| crystal | space group | theory | remark | ω$_{max}$(Γ) [1/cm] |
|---|---|---|---|---|
| CaBiGaO5 | C2/c | r2SCAN meta-GGA | has imaginary modes; without LO-TO splitting | 735 |